Simulation summary

| Formula | Space group | Case | Functional | Remark | Specific surface energy [J m⁻²] |
|---|---|---|---|---|---|
| Ta7O13N3 | R3m | (02-21) surface | r²SCAN | - | 0.46 |
| Cu3Ti3O8 | P4_332 | (100) surface plane | r²SCAN | may be polar | 0.77 |
| Tl3Zr6N4 | P6_3/mmc | (0001) surface plane | r²SCAN | - | 0.41 |
| BaTb2S4 | Pnma | (302) surface | r²SCAN | - | 0.80 |
| cadmium metastannate | R3c | (01-15) surface plane | r²SCAN | may be polar | 1.50 |
| YPd2Sn | Fm-3m | (110) surface plane | r²SCAN | - | 1.05 |
| ScW2B3 | Cmcm | (113) surface | r²SCAN | - | 2.76 |
| CaWN2 | P-6m2 | (10-11) surface plane | r²SCAN | - | 1.92 |
| Zr5N6 | P6_3/mmc | (10-12) surface plane | r²SCAN | - | 1.95 |
| HfZr2N3 | I4/mmm | (112) surface plane | r2SCAN+rVV10 | - | 2.39 |
| Y2Ni2Sn | Immm | (112) surface plane, spin-restricted | r²SCAN | - | 1.14 |
| ReGaSi | Fdd2 | (111) surface | r2SCAN+rVV10 | may be polar | 2.12 |
| Li2BeZnGa2As4 | P-4m2 | (114) surface | r2SCAN+rVV10 | - | 0.75 |
| In2P3N7 | P-421m | (102) surface | r²SCAN | - | 1.48 |
| Ca3Ir4Ge13 | Pm-3n | (110) surface | r²SCAN | - | 0.99 |
| YPt2B | P6_222 | (0001) surface plane | r²SCAN | - | 1.83 |
| ZrWMo | Imma | (103) surface plane | r²SCAN | - | 2.93 |
| Zn15PdTe15 | Pmn2_1 | (100) surface plane | r²SCAN | - | 0.29 |
| ordered In0.5Al0.5As | Pna2_1 | (010) surface plane | r²SCAN | - | 0.63 |
| Sc18Sn4N17 | R-3m | (0001) surface | r2SCAN+rVV10 | - | 0.56 |
| CaAuSb | F-43m | (100) surface plane | r²SCAN | - | 0.66 |
| K7AgCrV8Te7O48 | P3 | (01-11) surface, no spin | r²SCAN | - | 0.36 |
| Ag16Ga8AlB7O32 | I-4 | (100) surface plane | r²SCAN | perhaps lowered by a distortion | 1.21 |
| Nb3Ru | Fm-3m | (211) surface plane | r²SCAN | - | 2.74 |
| ZrAl2Sn | I4/mmm | (112) surface plane | r²SCAN | - | 0.88 |
| calcium-ferrite-type CaGa2O4 | - | (100) surface plane | r²SCAN | - | 1.30 |
| B20 RhSn | - | (110) surface plane | r²SCAN | - | 1.13 |
| LaThC2 | R-3m | (10-17) surface plane | r2SCAN+rVV10 | - | 0.88 |
| Mo3Ni20B6 | Fm-3m | (110) surface plane, spin-restricted | r²SCAN | - | 2.68 |
| Na2BaTe2 | P-3m1 | (01-12) surface | r²SCAN | - | 0.31 |
| monoclinic BIT | - | (011) surface plane | r²SCAN | - | 0.92 |
| Mg2CdS3 | Cmc2_1 | (310) surface plane | r²SCAN | - | 0.56 |